Calculated properties

purple plague (AuAl2) [Fm-3m, #225] (lattice parameters set to AuGa2 values) was studied in GGA-PBEsol, where its bulk elastic modulus equals 92 GPa. CaCd5O6 [P-62m, #189] was studied in MACE-MPA-0 (machine-learned potential), where its bulk elastic modulus equals 97 GPa.